First-principles data

HSE06 gives the (100) surface of NiTi (space group Pnma) (10.2 Å film) a DOS within ~0.2 eV of EF of 0.355 states/eV per atom.